| compound | symmetry | case | functional | remark | formation energy [eV/atom] | expt. |
|---|---|---|---|---|---|---|
| Mn5SeTe4 | I-4m2 | - | MACE-MPA-0 (machine-learned potential) | not the ground state | -0.19 | - |
| cubic chromium monosilicide | #221 | - | PBEsol | - | -0.13 | CrSi (P213): formation enthalpy = -53.3 kJ/mol (298 K, Knudsen effusion mass spectrometry) |
| orthorhombic AuBa | #62 | - | PBEsol | - | -0.68 | - |
| monoclinic Cu₄MgCaSr₂P₄ | #12 | - | HSE06 | doubtful: it includes the strain energy of another functional's geometry | -0.81 | - |
| monoclinic Pd₄Zr₂HfAs₄ | #6 | - | TPSS | doubtful: it includes the strain energy of another functional's geometry | -0.85 | - |
| CoCuO4 | I41md | - | LDA | doubtful: it includes the strain energy of another functional's geometry | -0.89 | - |
| tetragonal CrCs₂F₂I₄ | #139 | - | r2SCAN | - | -1.75 | - |
| triclinic K₂Sb₂SSe₃ | #1 | - | HSE06 | - | -0.78 | - |
| orthorhombic CdLi₂Co₆Si₃ | #65 | - | PBEsol | - | -0.29 | - |
| rhombohedral Lu₂CS | #166 | - | PBEsol | - | -1.38 | - |
| orthorhombic CaMgSTe | #38 | - | HSE06 | doubtful: it includes the strain energy of another functional's geometry | -1.49 | - |
| trigonal VTa₃C₂P₂ | #164 | - | PBEsol | - | -0.83 | - |
| tetragonal Mn₃Nb₂Ta | #139 | I4/mmm configuration, 56% heteroatomic pairs | r2SCAN | - | -0.04 | - |
| tetragonal Cs₂HAuBr₆ | #139 | - | HSE06 | - | -1.02 | - |
| tetragonal SnNiPd | #129 | - | MACE-MPA-0 (machine-learned potential) | - | -0.32 | - |
| orthorhombic Cu₃Mo | #47 | - | mBEEF | doubtful: it includes the strain energy of another functional's geometry | 0.25 | - |
| La5SeP4 | R-3m | - | r2SCAN+rVV10 | - | -1.96 | - |
| orthorhombic aluminum tantalate | #63 | - | WC | doubtful: it includes the strain energy of another functional's geometry | -2.78 | - |
| hexagonal Mg₃Ru₂Ti₃ | #189 | - | r2SCAN | - | -0.22 | - |
| monoclinic AlWO₄ | #8 | - | vdW-DF2 | doubtful: it includes the strain energy of another functional's geometry | -2.69 | - |
| tetragonal MnPdSrGe₂ | #119 | - | vdW-DF | doubtful: it includes the strain energy of another functional's geometry | -0.47 | - |
| SrCaN4 | C2 | - | PET-OMAD-S (machine-learned potential) | - | -0.66 | - |
| triclinic Sn₃Zn₃TaZr₂Mg₃ | #2 | P1̄ configuration, 56% heteroatomic pairs | HSE06 | doubtful: it includes the strain energy of another functional's geometry | -0.19 | - |
| tetragonal RuBaO₄ | #141 | - | r2SCAN | - | -1.82 | - |
| trigonal Sn₃TiS₂Se₄Te₂ | #156 | - | LDA | doubtful: it includes the strain energy of another functional's geometry | -0.26 | - |
| hexagonal Co₂ZrSb | #194 | - | AM05 | - | -0.48 | - |
| trigonal AlGa₂As₂Sb | #156 | - | r2SCAN | - | -0.37 | - |
| monoclinic Au₇Mn₅ | #12 | - | PBEsol | - | 0.03 | - |
| Sr2RuAlO6 | Fm-3m | - | PBEsol | not the ground state | -2.43 | - |
| hexagonal InGeP | #186 | - | r2SCAN | - | 0.08 | - |
| tetragonal Al₂Sc₂YN₅ | #139 | - | r2SCAN+rVV10 | doubtful: it includes the strain energy of another functional's geometry | -1.66 | - |
| cubic LiCa | #221 | - | mBEEF | - | 0.00 | - |